Computed values

| crystal | space group | system | method | remark | result |
|---|---|---|---|---|---|
| Ga3AlN2Sb2 | R3m | - | HISS | - | near-Fermi-level density of states (DOS, window half-width ≈ 0.2 eV) 0.223 states/eV per atom |
| cubic AlCuNiZr | F-43m | - | r2SCAN-L | - | near-Fermi-level density of states (DOS, window half-width ≈ 0.2 eV) 0.447 states/eV per atom; average Fermi velocity 3.720 10⁵ m/s |
| HfFe5 | F-43m | +2.4% uniaxial strain along [110] | OFR2 | - | near-Fermi-level density of states (DOS, window half-width ≈ 0.2 eV) 0.579 states/eV per atom; electron spin polarization in an energy window around EF -16.15 %; highest spin magnetic moment among all atomic sites 2.952 μ_B |
| trigonal Ti2SSeTe2 | P3m1 | biaxially strained by -2.4% in the (0001) plane | rVV10 | - | near-Fermi-level density of states (DOS, window half-width ≈ 0.2 eV) 0.506 states/eV per atom; strain energy 10.25 meV/atom; average in-plane stress (σxx + σyy)/2 (tensile > 0) -2.755 GPa |
| trigonal Al2Hg2MgBa | P-3m1 | - | r2SCAN+SOC | - | near-Fermi-level density of states (DOS, window half-width ≈ 0.2 eV) 0.398 states/eV per atom |
| trigonal Nb2Zr2CN | P3m1 | - | DFT-PBEsol | - | near-Fermi-level density of states (DOS, window half-width ≈ 0.2 eV) 0.671 states/eV per atom; G_Hill 60.38 GPa; Hill Young's modulus EH 163.4 GPa; elastic constant C11 345.3 GPa; elastic constant C12 116.7 GPa; elastic constant C13 104.9 GPa |
| rhombohedral Pt3Mg2Si | R-3m | - | DFT-HSE06 | - | near-Fermi-level density of states (DOS, window half-width ≈ 0.2 eV) 0.148 states/eV per atom |
| orthorhombic CuIr3 | Pmmm | - | DFT (LDA) | - | near-Fermi-level density of states (DOS, window half-width ≈ 0.2 eV) 0.939 states/eV per atom; average Fermi velocity 3.917 10⁵ m/s |
| tetragonal Zn2Cu2Ca | I4/mmm | - | DFT-PBEsol | - | near-Fermi-level density of states (DOS, window half-width ≈ 0.2 eV) 0.431 states/eV per atom; unscreened plasma energy averaged over polarisation directions 6.638 eV; in-plane Drude plasma frequency 7.089 eV; intraband plasma frequency ωp (E ∥ c) 5.631 eV; product of resistivity and electron mean free path, averaged over directions 9.923 10⁻¹⁶ Ω m²; ab-plane ρ × λ 8.786 10⁻¹⁶ Ω m² |
| Mo6SiAs | Pm-3 | - | HSEsol | - | near-Fermi-level density of states (DOS, window half-width ≈ 0.2 eV) 0.422 states/eV per atom |
| trigonal CSi3Ge4 | P3m1 | - | DFT-PBEsol | - | near-Fermi-level density of states (DOS, window half-width ≈ 0.2 eV) 0.112 states/eV per atom |
| tetragonal Ni2SrAs2 | I4/mmm | biaxially strained by +3% in the (100) plane | HSE12s | - | near-Fermi-level density of states (DOS, window half-width ≈ 0.2 eV) 0.382 states/eV per atom; strain energy 13.95 meV/atom; average in-plane stress (σxx + σyy)/2 (tensile > 0) 3.736 GPa |
| tetragonal AuNiCa2N | P4/mmm | - | DFT (LDA) | doubtful: the average over energy may be far from the value at the Fermi level itself, and can even change the other way | near-Fermi-level density of states (DOS, window half-width ≈ 0.2 eV) 0.437 states/eV per atom |
| tetragonal InAg2Au | I-4m2 | - | LAK | - | near-Fermi-level density of states (DOS, window half-width ≈ 0.2 eV) 0.267 states/eV per atom; average Fermi velocity 13.79 10⁵ m/s |
| trigonal Pt3SeS3Te2 | P3m1 | biaxially strained by -2.4% in the (0001) plane | DFT (LDA) | - | near-Fermi-level density of states (DOS, window half-width ≈ 0.2 eV) 0.293 states/eV per atom |
| orthorhombic NiMo | Pmma | - | v2-sregTM | - | near-Fermi-level density of states (DOS, window half-width ≈ 0.2 eV) 0.884 states/eV per atom; average Fermi velocity 3.250 10⁵ m/s |